Compound & System & Functional & Remark & Lowest single-hop migration barrier [eV] & E_sol(TS) of the lowest-barrier hop, ref. bulk Mo [eV] \\
\hline
Mo atom inserted into amorphous W39Si23N38 & relaxed from the largest voids, mean over sites & PBEsol on r2SCAN geometries & the same calculation in r2SCAN missed its lab check; a learned potential made the glass; the glass settled further at some sites; single hops understate the barrier to diffusion & 2.06 & 1.83 \\